Q: What does HSE06 give for RbSr$_3$Cu$_{11}$CoO$_{16}$ in Cm, monoclinic?
A: The volume is 14.2 Å³/atom.

Q: What does HSE06+D3 give for Cd$_3$Zn(SH)SeS$_2$Cl in P2$_1$/m, monoclinic?
A: The calculated least direct gap is 2.42 eV, the calculated band gap with spin-orbit coupling is 2.40 eV, the density is 4.46 g/cm³ and the energy above competing phases is 47 meV/atom.

Task: estimate the HSE06 result for PdPt$_3$Sn$_4$S$_4$ in P1, triclinic.
Answer: calculated band gap 0.84 eV

Q: What does r2SCAN give for the ordered YGe$_{0.5}$Si$_{0.5}$(001) surface in P2$_1$/m, monoclinic (remark: on (001), with the saddle 0.75 eV below the gas)?
A: The barrier to splitting gaseous N2 in r2SCAN is 0.00 eV.

Task: estimate the r2SCAN result for the PtGe$_2$O$_6$(021) surface in Pbcn, orthorhombic.
Answer: surface energy 1.52 J/m2

Task: estimate the r2SCAN result for the point defect He$_{\mathrm{i}}$ in LuRhO$_3$ in Pnma, orthorhombic.
Answer: change of the cell's net moment with one He atom added 0.00 μB

Q: What does RPBE give for the (001) surface of Nb15O37 in C2/m?
A: The adsorption energy of whole H2O in RPBE is -0.25 eV.

Q: What does r2SCAN give for HgCdGeSiP$_4$ in I$\bar{4}$, tetragonal?
A: The calculated least direct gap is 1.39 eV.